Calculated properties

compound; case; functional; remark; result
gas-phase reaction Mg(EtCp)2 + HF → Mg(EtCp)F + EtCpH; -; transition-state theory on ωB97M(2)//PBE0-D3(BJ); "not checked against measurements; the reactants first form a complex; the barrier from the reactants' complex may be much higher"; "base-10 logarithm of the per-molecule reaction rate in s⁻¹ at 200 °C and p(co-reactant) = 100 Pa 5.5; base-10 logarithm of the per-molecule reaction rate in s⁻¹ at 300 °C and p(co-reactant) = 100 Pa 5.1; base-10 logarithm of the per-molecule reaction rate in s⁻¹ at 400 °C and p(co-reactant) = 100 Pa 4.8"
B-substituted Al0.67Sc0.33N in the layered hexagonal phase, kept flat, with B at 8.33% cation-site occupancy; in-plane cell vectors of the wurtzite phase's (0001) plane scaled by -1% biaxial strain, one special quasi-random Al28Sc16B4N48 cell; r2SCAN+rVV10; not checked against measurements; "a-axis length 3.213 Å; lattice parameter c 4.669 Å"